{"compound": "low-density amorphous structure of InGaZnO4 at 5.24 grams per cubic centimetre", "system": "O atom (bonded to 1 In, 1 Ga and 1 Zn; 2.70 Å from the defect) at an O vacancy holding two H (charge +2; as one H on metal and a hydroxyl; the missing O was bonded to 2 Ga and 2 Zn; nearest metals Ga at 1.8 Å, Ga at 1.9 Å, Zn at 2.6 Å, Zn at 3.4 Å and Zn at 3.6 Å)", "method": "r²SCAN", "remark": "such values missed their lab check; a learned potential made the glass; includes a lasting rearrangement of the glass", "¹⁷O QCC (C_Q) [MHz]": 5.13, "quadrupole asymmetry parameter η": 0.83}